{"compound": "oxidation of the Ge–Si bond in the SiGe cluster model GeH2(SiH3)-SiH3 by H2O2 in aqueous solution", "system": "1 further explicit water, etchant at 1 mol/L, an alternative to the lowest path found, one-step oxidation", "method": "r²SCAN-D4/SMD//B3LYP-D4", "remark": "this method missed its lab check; ωB97M-V's barriers for Ge and SiGe are far above those from measured etch rates", "activation free energy at 25 °C (largest rise from the reactants or any earlier minimum) [kJ/mol]": 137.7}
{"compound": "gas-phase silyl group transfer between RuOF4 and SiH2Cl2 producing RuO(SiHCl2)F3 and HF", "method": "ωB97X-D3(BJ)", "remark": "a species has a lower, rearranged form", "newly formed Ru–Si bond distance in product 1 [angstrom]": 2.41, "Mayer bond order of the new Ru-Si bond in the first product": 0.79, "Hirshfeld stockholder charge on the first product's ruthenium atom [e]": 0.75}
{"compound": "hydroxylated α-cristobalite SiO2(101) with 4.9 single silanols per nm²", "system": "reaction O-H* + CoCl2(tmeda) → O-CoCl(tmeda)* + HCl (first ligand exchange; tmeda = tetramethylethylenediamine), 1.63 nm² supercell", "method": "HSE06-D3(BJ)//r²SCAN+rVV10", "remark": "not checked against measurements", "ΔE_ads before reaction (negative if bound) [eV]": -1.32, "energy of reaction between isolated reactants and isolated products [eV]": -0.15, "best-site reaction energy including product desorption, from separated reactants to separated products (best of the sites found) [eV]": -0.31, "product-complex energy relative to the separated reactants (products adsorbed, not yet desorbed) [eV]": -0.28, "E_des (product) [eV]": 0.13}
{"compound": "amorphous ternary oxide containing indium and zinc in a mole ratio of 1 to 3", "system": "O atom (neighbours Zn at 1.86 Å (which has 3 O), Zn at 1.95 Å (4 O), Zn at 2.02 Å (4 O), Zn at 2.12 Å (5 O); 2.69 Å from the defect) at an O vacancy (charge +2; the missing O was bonded to 1 In and 3 Zn; nearest metals Zn at 2.2 Å, Zn at 2.4 Å, Zn at 2.4 Å, In at 2.6 Å and Zn at 3.1 Å)", "method": "DFT (r2SCAN)", "remark": "such values missed their lab check; a learned potential made the glass", "oxygen-17 quadrupolar coupling C_Q [MHz]": 3.39, "quadrupolar asymmetry": 0.76}
{"compound": "dissociation of adsorbed SiF3CH3 into SiF2CH3* and F* on Si-terminated Mo5Si3(110)", "method": "optB88-vdW//rev-vdW-DF2", "remark": "not checked against measurements", "ΔrE for separately adsorbed species [eV]": -0.12}
{"compound": "tantalum(III) nitride (TaN)", "space_group": "P-62m", "system": "boron interstitial defect (B_i), non-ground-state site, B occupying an N site and displacing its N, CN 1 (N), host N off lattice sites, d = 0.29 Å to nearest ideal N site", "method": "PBEsol on rescaled r²SCAN geometries", "remark": "not checked against measurements", "site energy relative to the r2SCAN minimum, B surrounded by 1 N with displaced host N, ZPE-uncorrected [eV]": -0.01}
{"compound": "hydroxylated wurtzite-phase ZnO(10-10) carrying 3.0 terminal and 3.0 bridging OH with 3.0 co-adsorbed H2O per nm²", "system": "surface Zn atom (bonded to 3 O, and to 3 F of the adsorbate; 1.5 Å below the adsorbate-free surface's top heavy atom) beside reacted MoF6 (turned into F6MoO (with O from the slab, on Zn)), θ = 0.75 nm⁻²", "method": "PBEsol ΔSCF on r²SCAN+rVV10 geometries", "remark": "its lab check passed, but had no case like this; its calibration, in a metal, may not carry over; other products may be lower", "Zn 2p3/2 core ionization energy (relative to the vacuum level of the surface with no adsorbate, calibrated using one experimental peak) [eV]": 1025.73}
{"compound": "gaseous SnH2(NMe2)", "system": "name: (dimethylamido)dihydridotin", "method": "ωB97M-V//ωB97X-D3(BJ)", "remark": "spin-contaminated", "proportion of N 2p character in the vertically ionised molecular orbital [%]": 47, "proportion of Sn 5p character in the vertically ionised molecular orbital [%]": 26, "proportion of H 1s character in the vertically ionised molecular orbital [%]": 16, "proportion of Sn 5s character in the vertically ionised molecular orbital [%]": 8}
{"compound": "W", "space_group": "Im-3m", "system": "Sb on W's site at the ⟨100⟩ edge dislocation, Burgers vector ⟨100⟩, line along ⟨011⟩, glide plane (011), one defect per 8.9 Å of line", "method": "DFT (PBEsol)", "remark": "the same calculation in r2SCAN missed its lab check", "segregation energy to the dislocation, sign chosen so that positive means attraction [eV]": 2.26}
{"compound": "SiH3CH3* → CH3* + SiH3* on Cl-precovered (6.9 nm⁻²) Ni/Si-terminated NiSi(111)", "system": "supercell area of 1.16 nm²", "method": "harmonic transition-state theory on RPBE//rev-vdW-DF2", "remark": "the layer rearranges into a higher form than its reference, and a lower one may exist; the barrier may be too high, as the path starts above the reactants' lowest state; the saddle has no imaginary mode on a rigid slab", "log10 of the reverse rate constant in s⁻¹ at 300 °C, per site at unit coverages": -7.2}
{"compound": "molybdenum (Mo)", "space_group": "Im-3m", "system": "O-S pair (interstitial O and S on Mo's site), supercell: 108 sites, separation: 2.79 Å, shared host neighbors: none, Mo neighbors of O: 5", "method": "PBEsol on rescaled r²SCAN geometries", "remark": "not checked against measurements; the interaction reaches far, so further shells and periodic images may matter", "binding energy (positive for attraction) [eV]": 1.140}
{"compound": "Hacac adsorbed on Al/Cu-terminated η2-CuAl(001) (axes b < c < a)", "system": "Hacac: acetylacetone (enol)", "method": "detailed balance with unit sticking on optB88-vdW//rev-vdW-DF2", "remark": "the same calculation in rev-vdW-DF2 missed its lab check on binding energies", "log10 k_des (s⁻¹) at 200 °C": -7.7, "log10 k_des (s⁻¹) at 300 °C": -3.0, "log10 k_des (s⁻¹) at 400 °C": 0.3}
{"compound": "amorphous HfO2 and amorphous SiO2 between TiN(001) electrodes with 1.7 more O per nm²", "system": "added O atom (bonded to 5 Ti at 2.08 to 2.24 Å; in the electrode's outer plane against the amorphous HfO2) at O on N's site (in the electrode's outer plane against the amorphous HfO2) in a stack", "method": "LAK ΔSCF on r²SCAN geometries", "remark": "atoms' shifts narrowly missed their lab check; one small model of the interface; the stack has a lower, rebuilt form; the oxide's binding energies are probably too high", "Fermi-level-referenced O 1s binding energy (calibrated with one measured line) [eV]": 530.78}
{"compound": "fully NH-covered TiN(111), with NH on the N sites that continue the bulk lattice", "system": "Hf atom (bonded to 4 I, and to 3 N of the surface) of intact adsorbed HfI4, θ = 1.08 nm⁻²", "method": "RPBE ΔSCF on r²SCAN+rVV10 geometries", "remark": "not checked against measurements; an idealized termination; less sure for a transition metal in a compound", "XPS chemical shift of Hf 4f7/2 vs. Hf bonded to 4 I in HfI4(g) (adsorbate-free surface work function added) [eV]": -4.24}
{"compound": "amorphous oxide with a metal composition of In:Ga:Zn = 1:2:1", "system": "In atom (neighbours O at 2.16, 2.20, 2.22, 2.23 and 2.26 Å; H at 2.34 Å; nearest metal Zn at 3.14 Å; 1.89 Å from the defect) at an O vacancy holding one H (charge 0; as H on metal; the missing O was bonded to 1 In, 2 Ga and 1 Zn; nearest metals Ga at 1.8 Å, In at 1.9 Å, Zn at 2.6 Å, Ga at 2.6 Å and In at 3.6 Å)", "method": "LAK on r²SCAN geometries", "remark": "not checked against measurements; a learned potential made the glass; the isotropic part lacks core polarization; this form is never the stable one in HSE06", "isotropic part of the ¹¹⁵In hyperfine tensor [MHz]": 1016, "principal value of A(¹¹⁵In) with the smallest magnitude [MHz]": 970, "middle eigenvalue of the In-115 hyperfine matrix (ordered by magnitude) [MHz]": 970, "¹¹⁵In hyperfine interaction along the principal axis of strongest coupling [MHz]": 1109}
{"compound": "hydroxylated monoclinic HfO2(-111), with 2.3 terminal OH and 2.3 bridging OH per nm²", "system": "reaction O-H* + O-AlMe2* → (O)2AlMe* + CH4 (later ligand exchange; following O-H* + AlMe3 → O-AlMe2* + CH4; the grafted Al is bonded to one O and one OH of the surface), 1.31 nm² cell", "method": "transition-state theory on RPBE//r²SCAN+rVV10", "remark": "r2SCAN+rVV10 missed its lab check on barriers", "log₁₀ k at 100 °C (barrier crossing, k in s⁻¹)": -1.4, "log₁₀ k at 200 °C (barrier crossing, k in s⁻¹)": 1.8, "log₁₀ k at 300 °C (barrier crossing, k in s⁻¹)": 3.8, "log₁₀ k at 400 °C (barrier crossing, k in s⁻¹)": 5.3}